Calculated properties

DFT (r2SCAN) predicts that Ba2Ag3GaSn4 [No. 115] has a density of states within about 0.4 eV of the Fermi level of 0.387 states/eV per atom.
r²SCAN+rVV10 predicts that a neutral Zr-on-Ni antisite (site 3 of 4) in Zr2TiNi9 [P4/mmm] (48-atom cell) (remark: doubtful: the average over energy may be far from the value at the Fermi level itself, and can even change the other way) has a density of states within about 0.4 eV of the Fermi level of 0.315 states/eV per atom.